First-principles data

According to MS0, tetragonal W3Si4 in I4/mmm (shear strain of +1.12% between the [110] and [001] directions) has a D(E) averaged from about 0.2 eV below to about 0.2 eV above E_F of 0.154 states/eV per atom, a strain energy of 1.205 meV/atom and a σ_shear of 2.518 GPa.